Computed values

Ir in Fm-3m, free-standing 3 nm thick (110) film, 22 atomic layers by PBEsol on rescaled r²SCAN geometries (remark: not checked against measurements) => excess energy over the bulk crystal (0 K) 0.197 eV/atom, excess energy per nominal surface area (0 K) 3.34 J/m²